First-principles data

- TlCoCl3 (thallium cobalt trichloride) (Pbca, orthorhombic): r2SCAN+U Co–Cl nearest-neighbor distance 2.44 Å, Tl–Cl nearest-neighbor distance 3.30 Å
- Rh3Te8 (R-3, rhombohedral): r2SCAN+rVV10 L* (CIELAB colour) 76, redness (a*) 1, CIELAB b* -3, chroma C* 3
- C11H14O5 (P2_1, monoclinic): r2SCAN+rVV10 formation energy per atom -0.4 eV per atom
- PaVI6 (P-31m): r2SCAN+U+rVV10 magnetization M 0.5 μ_B/atom
- AuTi3C (Pm-3m, cubic), Au-197 Mossbauer data: r2SCAN quadrupole splitting ΔEQ of Au 0.00 mm/s
- AlYSrS4 (P2_1/m, monoclinic): r2SCAN band gap pressure coefficient -64.3 meV/GPa, calculated change in band gap per unit volumetric strain 2.69 eV, calculated hydrostatic deformation potential of the lowest direct gap (dE/d ln V) 1.11 eV, bulk modulus (K) 41.8 GPa
- YInTe2 (P2/m): HSE06 calculated VBM–CBM gap 1.1 eV
- SnInIrSr (R3m, rhombohedral): r2SCAN imaginary part of the interband dielectric function at 0.5 eV 11, imaginary part of the interband dielectric function at 0.75 eV 13, imaginary part of the interband dielectric function at 1 eV 19, imaginary part of the interband dielectric function at 1.25 eV 28, imaginary part of the interband dielectric function at 1.5 eV 18, imaginary part of the interband dielectric function at 2 eV 14
- Bi5Rh2 (C2/c, monoclinic): r2SCAN+rVV10 Rh 4d contribution to N(EF) in states per eV per Rh atom 0.58, Bi 6s contribution to N(EF) in states per eV per Bi atom 0.054, Bi 6p contribution to N(EF) in states per eV per Bi atom 0.40
- Cr3Na3SiSe8 (R-3m, rhombohedral): r2SCAN maximum local spin magnetic moment μ_spin within a sphere 2.90 Bohr magnetons
- BiSr2NaO (P4/mmm, tetragonal): r2SCAN+rVV10 electron band mass 0.20 m0
- Cu8As2P (Immm, orthorhombic): r2SCAN bare plasma frequency ωpl 4.67 eV, Fermi velocity vF (rms) 7.08 ×10⁵ m/s, ρλ 16.9 ×10⁻¹⁶ Ω m², lowest plasma frequency ωp 4.27 eV, maximum Drude plasma frequency 4.94 eV, ρλ product along the best axis 14.8 ×10⁻¹⁶ Ω m²
- Ga4Mn2Hf (I4/mmm, tetragonal): r2SCAN bulk modulus K 99 GPa
- AlGaMnO4 (Cmcm, orthorhombic): r2SCAN+U stiffness matrix element C11 231 GPa, stiffness matrix element C12 86.1 GPa, stiffness matrix element C13 62.0 GPa, stiffness matrix element C22 276 GPa, stiffness matrix element C23 116 GPa, stiffness matrix element C33 329 GPa
- RhPt9In2 (P4/mmm): r2SCAN ρλ along the worst axis 14.2 ×10⁻¹⁶ Ω m², spin polarization of the current 6 %
- Zn2PtSr2 (C2/m, monoclinic): r2SCAN average net Bader charge per Sr atom 1.32 e, average net Bader charge per Pt atom -1.61 e, average net Bader charge per Zn atom -0.52 e